A Ga atom (neighbours O at 1.78, 1.88, 1.89 and 1.92 Å; nearest metal Ga at 2.97 Å; 2.87 Å from the defect) at interstitial H (charge +1; as a hydroxyl; nearest metals Ga at 2.3 Å, Ga at 2.6 Å, In at 2.7 Å, Ga at 2.9 Å and Ga at 3.1 Å) in amorphous InGaZnO4 of low density (4.75 g/cm³) was studied in LAK on r2SCAN geometries (remark: such values missed their lab check; a learned potential made the glass; includes a lasting rearrangement of the glass), where its quadrupole coupling C_Q of ⁷¹Ga equals -21.0 MHz and its field-gradient asymmetry η equals 0.21.